Computed values

compound  symmetry  method  theoretical minimum direct band gap [eV]
PbAg2SiS3Se  P1, No. 1  HSE06  2.441
Ge3H12GaN  R3m, No. 160  HSE06+D3  5.477